Simulation summary

Within PBEsol+DMFT at 600 K with a fixed double counting, paramagnetic, Co2ZnAl in No. 225 (double counting: fixed, bands: pbesol, kelvin: 600) is found to have an energy gap from paramagnetic DMFT of 0.0 eV, a mass enhancement m*/m from DFT+DMFT of 1.47, a Sommerfeld parameter γ per f.u. in dynamical mean-field theory (DMFT) of 6.0 mJ/(mol K²), a largest long-time local moment (z component, paramagnetic DMFT) of 0.15 μB and a maximum instantaneous local moment along a single axis (DMFT) of 1.33 μB. ZnIn2As2Te in No. 31 was studied in HSE06 with spin-orbit coupling, where its theoretical bandgap equals 0.68 eV. Within DFT-r2SCAN, HfTiN in No. 65 is found to have a cell volume per atom of 13.8 A^3/atom. bismuth oxide iodide (BiOI) in No. 156 was studied in r2SCAN+rVV10, where its magnetization M equals 0.00 μB per atom. Within DFT-r2SCAN, the (0001) surface of Li5Hf3Ti4Te14 in P-3m1 is found to have a surface energy of 0.05 J/m². The (010) face of cobalt monosilicide (CoSi) in No. 14 (non-spin-polarized) was studied in DFT-r2SCAN, where its surface energy equals 2.05 J/m². Within r2SCAN+rVV10, InAlO3 in No. 14 is found to have an E_f of -2.54 eV per atom. Ti5Ru7Sb3 in R3m was studied in DFT-r2SCAN, where its ρ_calc equals 9.19 g/cm³, its cohesive energy equals 5.59 eV per atom and its DOS at the Fermi level equals 0.605 per eV per atom.